Y6Pd2Au in Immm
functional: DFT (r2SCAN)
average Bader volume of Y: 21.3 Å³
average Bader volume of Pd: 31.3 Å³
average Bader volume of Au: 42.4 Å³

Hf6MnSb2 in P-62m
functional: DFT (r2SCAN)
average Bader volume of Hf: 17.9 Å³
average Bader volume of Mn: 21.3 Å³
average Bader volume of Sb: 29.8 Å³